Within PBEsol, the (110) facet of intermetallic Y₅Cu₄Al [P4/mmm] (9.7-Å-thick slab) is found to have a DOS near E_F (about ±0.2 eV) of 0.856 states/eV per atom.